Within r2SCAN ΔSCF, an O atom (of a hydroxyl; neighbours In at 2.10 Å (which has 5 O), In at 2.27 Å (6 O); H at 0.981 Å; 0.98 Å from the defect) at interstitial H (charge +1; as a hydroxyl; nearest metals In at 2.6 Å, In at 2.6 Å, In at 2.6 Å, In at 2.7 Å and In at 2.8 Å) in amorphous In2O3 (remark: a learned potential made the glass; without the cell's charged background, about 0.2 eV higher per unit of positive charge) is found to have an O 1s BE shift vs. mean O BE of the defect-free film of 1.26 eV.

the transition state for conversion of HfH2(CH3O)2 and H2 into HfH3(CH3O) and CH3OH by homogeneous vapor-phase protonolysis (singlet path) was studied in ωB97X-D3(BJ), where its Hf-O distance (breaking bond) equals 2.13 Å, its MBO(Hf–O) for the breaking bond equals 0.54, its hydrogen–hydrogen separation in the breaking bond equals 1.07 Å, its Mayer bond index of the cleaving H–H bond equals 0.43, its length of the developing hafnium–hydrogen bond equals 2.06 Å and its Mayer bond index for the forming Hf-H bond equals 0.49.

Ni_La in A-type La2O3 (net spin 2 μB at charge -1 and 1 μB at charge -2, in a metastable form at charge -1) was studied in DD-r2SCAN (remark: it has rearranged away from the named sites), where its ΔQ (-1/-2) equals 3.82 amu^½ Å and its maximum atomic displacement between charge states -1 and -2 equals 0.36 Å.

Within r2SCAN+rVV10, the band of the bend of CH bonded to two C and Ru (the 4th highest in wavenumber of 5 such; 2 modes per cell) at the reacting site after the step O-H* + RuCp2 → O-Ru(C5H5)* + CpH on hydroxylated α-Al2O3(0001), with 15.3 bridging OH per nm² (1.4 nm² cell) (remark: not checked against measurements; the product may have lower forms) is found to have an infrared band strength per cell for out-of-plane polarisation of 16 km/mol.

The (Sc_Si–F_C) defect complex in 4H-SiC (4H polytype, charge +1, spin 1/2, on the hexagonal site of C and the quasi-cubic site of Si, about Cs symmetry, nucleus: Sc with 4 C at 2.08 to 2.94 Å and 1 F at 2.12 Å, part of the defect, 3.0 Å from the atom with the most spin) was studied in DD-PBE0 on HSE06 geometries (remark: not checked against measurements), where its CQ(⁴⁵Sc) equals -15.8 MHz.

The (Mg_Ga–In_Ga) defect complex in beta-Ga2O3 (charge +1, spin 1, on the Ga site with 6 O at a mean 2.00 Å and the Ga site with 6 O at a mean 2.00 Å, about C1 symmetry) was studied in HSE, where its total spin population on the Ga atoms equals -0.03 electrons, its total spin population on the In atoms equals 0.00 electrons, its total spin population on the Mg atoms equals -0.01 electrons and its total spin population on the O atoms equals 2.04 electrons.

Within r²SCAN, an O atom (bonded to 3 In and 1 Zn; 3.26 Å from the defect) at an O vacancy (charge +2; the missing O was bonded to 2 In, 1 Ga and 1 Zn; nearest metals Zn at 2.0 Å, Ga at 2.5 Å, In at 2.6 Å, In at 2.7 Å and Ga at 2.8 Å) in non-crystalline In–Ga–Zn oxide with [In]:[Ga]:[Zn] = 2:1:2 (remark: such values missed their lab check; a learned potential made the glass) is found to have a C_Q(¹⁷O) of -2.91 MHz and a ηQ of 0.17.

Within r2SCAN+rVV10, the band of the O-H stretch of hydrogen-bonded OH bonded to Si (the lower in wavenumber of 2 such; one mode per cell) at the reacting site after the step O-H* + O-Ru(C5H5)* → (O)2Ru* + CpH (earlier: RuCp2 binds at O-H and loses Cp as CpH) on amorphous SiO2 surface carrying 4.1 × 10¹⁴ OH/cm² (1.5 nm² cell) (remark: such values missed their lab check in r2SCAN+rVV10; one small patch, and a learned potential made the glass; the product may have lower forms; rough for a hydrogen-bonded group) is found to have an anharmonic frequency (Morse estimate) of 3206 cm-1.

Within PBE0-D3(BJ) on r2SCAN+rVV10 geometries, one triplet O2 molecule in amorphous Y2O3 (at one cell's lowest site, centred 1.03 Å from the nearest atom of the undisturbed glass, closest contact O to Y 2.47 Å) (remark: not checked against measurements; a learned potential made the glass; bonds of the glass change; the search can miss sites where the gas takes an electron or reacts; the gas is partly an ion, which semilocal DFT favours; some of the gas's spin passes to the glass; another electronic state may be lower) is found to have a binding energy of the dissolved species in the host (free gas as zero, negative if bound) of 0.74 eV.

Within HSE, the (Ti_Hf–N_O) defect complex in monoclinic HfO2 (space group P21/c) (charge 0, spin 1/2, on the O site with 3 Hf at a mean 2.08 Å, about C1 symmetry, nucleus: O with 3 Hf at 2.04 to 2.14 Å, 2.8 Å from the atom with the most spin) (remark: this charge is never the stable one) is found to have an oxygen-17 hyperfine interaction tensor eigenvalue closest to zero of -1.98 MHz, an oxygen-17 hyperfine interaction tensor eigenvalue with the middle absolute value of -2.18 MHz, a ¹⁷O HFC principal value Aii (greatest in magnitude) of -14.1 MHz and a core spin-polarisation contribution to A_iso(¹⁷O) of 3.17 MHz.

Within r²SCAN, chlorine at the Σ7 twist grain boundary on the (0001) plane of hcp ruthenium (0.75 solute atoms per nm²) (remark: this method missed its lab check) is found to have a strongest-binding-site segregation energy, relative to the most stable site in bulk Ru (negative if bound) of -1.30 eV.

an interstitial Y atom in porous organosilicate glass (SiCOH) with two methyls per three Si atoms (charge 0, mean over cells' lowest sites) was studied in r²SCAN (remark: this method missed its lab check; the glass is a bond-switching model), where its NN distance around Y equals 2.07 Å.

Li on Ga's site next to a vacancy of N in wurtzite GaN (space group P63mc) (charge -1) was studied in r²SCAN (remark: such values missed their lab check), where its initial-state chemical shift of the N 1s binding energy with respect to the defect-free host, averaged over 3 atoms located 2.4 Å from the center of the defect equals -1.41 eV, its initial-state chemical shift of the N 1s binding energy with respect to the defect-free host, averaged over 5 atoms located 3.3 Å from the center of the defect equals -0.21 eV and its initial-state N 1s core-level binding energy shift relative to the pristine crystal for an atom 4.1 Å from the defect center equals -0.48 eV.

Within HSE06 on r2SCAN geometries, an O atom (bonded to 1 In and 2 Ga; 2.93 Å from the defect) at an O vacancy with one H 3.4 Å away (charge +1; as H on metal; the missing O was bonded to 1 In and 3 Ga; the metals nearest to the vacant site are Ga at 1.8 Å, Ga at 2.0 Å, Ga at 2.2 Å, In at 2.7 Å and Ga at 3.3 Å) in amorphous In-Ga oxide (In:Ga = 1:2) (remark: such values missed their lab check; a learned potential made the glass) is found to have a C_Q(¹⁷O) of 4.66 MHz.

Within ωB97X-D3(BJ), the gas-phase conversion of BF2CH3 to BF3 via protonolysis by HF with release of CH4 is found to have a ΔS_rxn at 298 K and 1 bar of -28.5 J/(mol K) and a reaction zero-point energy change ΔE_ZPE of 4.4 kJ/mol.

Interstitial C in monoclinic ZrO2 (space group P21/c) (net spin 1 μB at charge -3 and 0 μB at charge -4, in a metastable form at charge -3) was studied in HISS (remark: one charge is never the lowest (negative U); the same atoms are lower as another defect; the host also self-traps holes; such barriers missed their lab check, and real ones can be far lower), where its Marcus barrier height for hole trapping at the defect with charge -4 equals 1.35 eV.